DFT results

an O vacancy near the interface of SiO2 on Si0.75Ge0.25(110) strained to Si, 0.9 Å into the amorphous SiO2 from interface 2, at a site bonded to 2 Si, Fermi level at the VBM of Si0.75Ge0.25, against O2 molecules by HISS (remark: one site in one model; not checked against measurements) -> formation energy (charge 0) 5.53 eV